At the r2SCAN level, post-perovskite CaRhO3 shows a cell volume per atom of 11.1 Å^3/atom.
At the r2SCAN level, GaNb5O12 [Cmmm, orthorhombic] shows a cell volume per atom of 11.5 Å^3/atom.
According to r2SCAN, Na3LuF6 [Ia-3, cubic] has a modulus of rigidity of 21 GPa and a Young's modulus E of 54 GPa.
At the r2SCAN level, LiMgScNb6O11 [P21/m, monoclinic] shows an energy relative to competing phases of 26 meV atom⁻¹.
At the r2SCAN level, AgGaSi3H2Br3 [C2/m, monoclinic] shows a magnetic moment of 0.00 μ_B/atom.
According to r2SCAN+rVV10, Ca15MgBi8I8 [Pc, monoclinic] has a density of 4.98 g/cm³, an energy relative to competing phases of 23 meV atom⁻¹ and an E_coh of 3.43 eV atom⁻¹.
According to LDA, ScMnCu4 [F-43m] has a modulus of rigidity of 57 GPa and a Young's modulus E of 151 GPa.
At the r2SCAN level, Pd20Sb7 [R-3] shows a bulk modulus K of 153 GPa.
According to r2SCAN, LaNb7O12 [P21/c, monoclinic] has an enthalpy of formation of -2.80 eV atom⁻¹.
At the HSE06 level, KAlTiGeO6 [C2] shows a computed band-gap energy of 5.77 eV.
At the r2SCAN level, Co3Ni2Pt [P-1] shows a bulk modulus K of 223 GPa.
According to PBE0, BeSiO3 [Ibam, orthorhombic] has a computed smallest direct gap of 8.46 eV, a density of 2.67 g/cm³ and an energy relative to competing phases of 25 meV atom⁻¹.